Computed values

crystal & space group & system & functional & result \\
\hline
HfSiC2 & P3m1 & - & rSCAN & CBM effective mass 0.71 m_e \\
Pt2Ni2GeSi3 & P4mm & +2% biaxial strain parallel to (001) & optB86b-vdW & density of states within about 0.2 eV of the Fermi energy 0.289 states/eV per atom \\